First-principles data

clean (001)-oriented monoclinic HfO2 surface, F atom (in F4Mo; bonded to Mo; F-Mo 1.80 Å) of reacted MoF6 (split into F4Mo (on Hf and O) and 2 × F (on Hf)), coverage 0.95 per nm² / r2SCAN on r2SCAN+rVV10 geometries (remark: the surface is metastable, as it has a lower form; other products may be lower) / Bader effective charge of fluorine in the ground state -0.52 e